Computed values

Task: estimate the r2SCAN result for the Al–Zr complex (Al_Y–Zr_Y) in bixbyite yttrium(III) oxide (charge +1, C1 symmetry, further mode above the host's phonon bands: the only one, largest on an O with 1 Zr and 2 Y as neighbours) (remark: the structure may be metastable in r2SCAN).
Answer: mode frequency (harmonic) 687 cm^-1

Q: What does r2SCAN+rVV10 give for the band of the Si-O stretch of OH bonded to Si (mixed with the motion of the slab's own bonds; bend of OH bonded to Si; the higher in wavenumber of 2 such; 3 modes per cell) at the reacting site after the step La-O-H* + HfCl4 → La-O-HfCl3* + HCl (earlier: LaCp3 binds at O-H and loses Cp as CpH, then H2O replaces the grafted group's Cp with OH, releasing CpH (twice)) on (101) surface of α-cristobalite SiO₂ with 4.9 Q³ silanols/nm² (1.6 nm² cell) (remark: such values missed their lab check in r2SCAN+rVV10; the product may have lower forms)?
A: The mean harmonic wavenumber weighted by IR intensity is 972 cm^-1 and the harmonic frequency of the deuterated isotopologue (D replacing H) is 952 cm^-1.

Q: What does PBEsol give for the band of the bend of SiH bonded to four Mo (the higher in wavenumber of 2 such; one mode per cell) at the reacting site after the step SiH2Cl* → SiH2* + Cl* (earlier: SiH2Cl2 dissociates at its bond to Cl) on bare Mo(110) (1.1 nm² cell) (remark: such values missed their lab check in r2SCAN+rVV10; the product may have lower forms)?
A: The harmonic normal-mode frequency is 570 cm^-1.

Task: estimate the r2SCAN+rVV10 result for the band of the antisymmetric Mo-O stretch of O bonded to Mo (one mode per cell) at the reacting site after the step N-H* + MoO2Cl2 → N-MoO2Cl* + HCl on TiN(111) with a full layer of NH in place of the next N layer (0.9 nm² cell) (remark: such values missed their lab check in r2SCAN+rVV10; an idealized termination; the product may have lower forms).
Answer: harmonic normal-mode frequency 933 cm^-1 and harmonic frequency of the deuterated isotopologue (D replacing H) 928 cm^-1

Task: estimate the rev-vdW-DF2 result for the band of the S-H stretch of weakly hydrogen-bonded SH2 bonded to Zn (the 3rd highest in wavenumber of 3 such; 2 modes per cell) at the reacting site before the step S-H* + SiMe3(NMe2) → S-SiMe3* + HNMe2 on cubic (zinc-blende) ZnS(110) with H₂S adsorbed two-thirds molecularly and one-third dissociatively as SH and H, at one molecule per surface Zn site (1.2 nm² cell).
Answer: mean harmonic wavenumber weighted by IR intensity 2232 cm^-1

Task: estimate the HSE06 at r2SCAN's lattice result for Al on Si's site next to interstitial O in 4H-SiC (P63mc) (4H polytype, charge +1, Cs symmetry, local vibrational mode: the highest of 4, mainly a stretch of C-O).
Answer: mode frequency (harmonic) 1346 cm^-1

Q: What does r2SCAN+rVV10 give for the band of the antisymmetric Sn-C stretch of CH3 bonded to Sn (2 modes per cell) at the reacting site before the step O-SnMe3* + H2O → O-SnMe2(OH)* + CH4 (earlier: SnMe4 binds at O-H and loses Me as CH4) on amorphous InGaZnO₄ slab bearing 6.9 OH per square nanometer of surface (1.2 nm² cell) (remark: such values missed their lab check in r2SCAN+rVV10; one small patch, and a learned potential made the glass)?
A: The mean harmonic wavenumber weighted by IR intensity is 539 cm^-1 and the harmonic frequency of the deuterated isotopologue (D replacing H) is 491 cm^-1.

Q: What does PBEsol give for the band of the antisymmetric deformation of GeH3 bonded to Ge (2 modes per cell) at the reacting site after the step Ge2H6(g) → Ge2H5* + H* (at the two atoms of one dimer (bare Si and bare Si)) on otherwise H-passivated Si(001)-(2×1) surface (2.4 nm² cell) (remark: the product may have lower forms)?
A: The mean harmonic wavenumber weighted by IR intensity is 840 cm^-1.